Computed values

1. V_In + H near the interface of a-Al2O3 on bixbyite In2O3(001), 3.7 Å into the bixbyite In2O3 from interface 1: HSE (remark: one site in one model; a metastable level; this method missed its lab check) transition level above valence band of bixbyite In2O3 (+1/0) 1.80 eV, transition level above valence band of bixbyite In2O3 (0/-1) 1.20 eV, transition level above valence band of bixbyite In2O3 (-1/-2) 1.31 eV